Computed values

With DFT-r2SCAN, we obtain for Sc5Ge2 (C2/c) a states at the Fermi level of 0.58 per eV per atom. With DFT-r2SCAN, we obtain for C1 In1 V2 (P6$_{3}$/mmc) a states at the Fermi level of 0.60 per eV per atom. With DFT-r2SCAN, we obtain for Al1 Ge1 La2 Pt6 (C2/m) a states at the Fermi level of 0.32 per eV per atom. With DFT-r2SCAN, we obtain for In1 Sc2 Sn3 (I4$_{1}$/amd) a states at the Fermi level of 0.41 per eV per atom. Calculations on Cu1 Mg1 O2 (Cmmm) with r2SCAN+U yield a states at the Fermi level of 0.23 per eV per atom. With DFT-r2SCAN, we obtain for Ag2 La5 Pd1 (Pbam) a states at the Fermi level of 1.10 per eV per atom. Calculations on Fe2 Ir2 Ni5 (C2/m) with DFT-r2SCAN yield a states at the Fermi level of 0.88 per eV per atom. Calculations on Al1 Au3 Ba2 Ge4 (P-4m2) with DFT-r2SCAN yield a states at the Fermi level of 0.35 per eV per atom. With DFT-r2SCAN, we obtain for YScAu2 (P4/mmm) a states at the Fermi level of 0.60 per eV per atom. Calculations on Ag6PdF12 (R-3) with DFT-r2SCAN yield a states at the Fermi level of 0.42 per eV per atom. With r2SCAN+rVV10, we obtain for Y9C4OI8 (Pmmn) a states at the Fermi level of 0.23 per eV per atom. With r2SCAN+rVV10, we obtain for Ge1 Sb2 Se3 Y6 (C2/m) a states at the Fermi level of 0.29 per eV per atom. Calculations on Cu1 F7 Rb3 (P4/mbm) with DFT-r2SCAN yield a states at the Fermi level of 0.59 per eV per atom. Calculations on Al1 C1 Mg1 (R-3m) with r2SCAN+rVV10 yield a states at the Fermi level of 0.072 per eV per atom. Calculations on Zn8GaAl6 (P-3) with DFT-r2SCAN yield a states at the Fermi level of 0.33 per eV per atom. Calculations on Pt9 Sb1 Sn2 (P4/mmm) with DFT-r2SCAN yield a states at the Fermi level of 0.28 per eV per atom. With DFT-r2SCAN, we obtain for Co1 Fe1 Zr2 (P4/mmm) a states at the Fermi level of 0.50 per eV per atom. Calculations on Au1 Sn3 (I-42m) with DFT-r2SCAN yield a states at the Fermi level of 0.41 per eV per atom. With DFT-r2SCAN, we obtain for Cr1 Rh1 Ta1 Ti1 (F-43m) a states at the Fermi level of 0.28 per eV per atom. With DFT-r2SCAN, we obtain for CaY2Ni9 (R3m) a states at the Fermi level of 0.71 per eV per atom. Calculations on Na3 Ni1 O9 Os2 (P-3m1) with r2SCAN+U yield a states at the Fermi level of 0.18 per eV per atom. With DFT-r2SCAN, we obtain for Pt4 Si3 Zn1 (Pm) a states at the Fermi level of 0.21 per eV per atom. With r2SCAN+rVV10, we obtain for Ba3AuP (P21/m) a states at the Fermi level of 0.58 per eV per atom. Calculations on Ir1 La1 Ni1 (Imma) with DFT-r2SCAN yield a states at the Fermi level of 0.67 per eV per atom. With DFT-r2SCAN, we obtain for Ca2Ru2C3 (P21/c) a states at the Fermi level of 0.31 per eV per atom. Calculations on La3Co3Zn (Cmcm) with DFT-r2SCAN yield a states at the Fermi level of 0.68 per eV per atom. Calculations on YNi6As4 (P-6m2) with DFT-r2SCAN yield a states at the Fermi level of 0.45 per eV per atom. Calculations on CaCoRuAs2 (I-4m2) with DFT-r2SCAN yield a states at the Fermi level of 0.41 per eV per atom. With DFT-r2SCAN, we obtain for Ga4 Ti3 Zr2 (P2$_{1}$/c) a states at the Fermi level of 0.58 per eV per atom. With DFT-r2SCAN, we obtain for In1 Pd1 Pt1 Sc1 (F-43m) a states at the Fermi level of 0.45 per eV per atom. With DFT-r2SCAN, we obtain for Hf1 Ni9 Ti2 (P4/mmm) a states at the Fermi level of 0.16 per eV per atom. With DFT-r2SCAN, we obtain for As4 La2 Rh3 Ru1 (P-4m2) a states at the Fermi level of 0.42 per eV per atom.